Calculated properties

Formula; Symmetry; System; Functional; Remark; Result; experiment
Cd3 In6 Mg2; P-1; carbon interstitial; DFT (r2SCAN); sensitive to the k-mesh; E_b of one added C atom -1.99 eV; -
Li2 Mg1 S4 Sn1; Pmn2_1; -; hybrid DFT (HSE06); -; "calculated smallest valence-to-conduction band separation at the same k-point 3.46 eV; calculated E_g (with SOC) 3.44 eV"; -
Ta3In; Pm-3n; -; DFT (PBEsol); -; "crystallographic density D_x 14.99 g/cc; signed distance to the hull of all other phases (positive above) 104 meV per atom; total DOS at the Fermi energy 1.63 per eV per atom"; -
Cu1 Ge2 P3; Cc; -; hybrid DFT (HSE06); -; "calculated smallest valence-to-conduction band separation at the same k-point 1.07 eV; calculated E_g (with SOC) 0.64 eV; crystallographic density D_x 4.34 g/cc; signed distance to the hull of all other phases (positive above) -23 meV per atom"; "Cu1 Ge2 P3 (E1, F-43m): optical gap = 0.9 eV (powder, 300 K, diffuse reflection); Cu1 Ge2 P3 (phase not stated): band gap = 0.9 eV (298 K), density = 4.318 g/cm³"